compound  space group  system  method  result
SnGe₆Si  P3m1, no. 156  -  PBEsol  lowest optical-branch frequency at the BZ center (negative for an imaginary mode) 40.99 1/cm
Zr2SeS  Imma  -  PET-OMat-S (machine-learned potential)  lowest optical-branch frequency at the BZ center (negative for an imaginary mode) 60.03 1/cm
Ag2GeS3  Cc  -  PET-OMAD-S (machine-learned potential)  lowest optical-branch frequency at the BZ center (negative for an imaginary mode) 28.55 1/cm
Ba₂Sn₃O₈  C2/m, no. 12  -  r²SCAN  lowest optical-branch frequency at the BZ center (negative for an imaginary mode) 93.78 1/cm
D022 TaAl₃  I4/mmm, no. 139  -1.5% (100) biaxial strain  EAM (force field)  lowest optical-branch frequency at the BZ center (negative for an imaginary mode) 115.2 1/cm
Al₂B  P3̄m1, no. 164  -  BEEF-vdW  lowest optical-branch frequency at the BZ center (negative for an imaginary mode) 267.4 1/cm
LaLuV2O8  I-4m2  -0.5% biaxial strain in the (001) plane  PBEsol  lowest optical-branch frequency at the BZ center (negative for an imaginary mode) 62.78 1/cm; mean electronic dielectric constant ε∞ 4.411; direction-averaged n(0) 2.100; optical birefringence (extraordinary minus ordinary) 0.206
Li₃CeBi₂  P3̄m1, no. 164  -1.5% (101̄0) biaxial strain  PET-OMat-S (machine-learned potential)  lowest optical-branch frequency at the BZ center (negative for an imaginary mode) 62.45 1/cm
ScRhNi₂  P4/mmm, no. 123  -  r²SCAN  lowest optical-branch frequency at the BZ center (negative for an imaginary mode) 158.0 1/cm
HfNb₂Se₆  P3̄1m, no. 162  -  HSE06+D3(BJ)  lowest optical-branch frequency at the BZ center (negative for an imaginary mode) 91.54 1/cm
SrCr₂C₂  I4/mmm, no. 139  -1% (001) biaxial strain  PBEsol  lowest optical-branch frequency at the BZ center (negative for an imaginary mode) 90.02 1/cm
HgCd2S2Se  R3m  -  HSE06  lowest optical-branch frequency at the BZ center (negative for an imaginary mode) 29.11 1/cm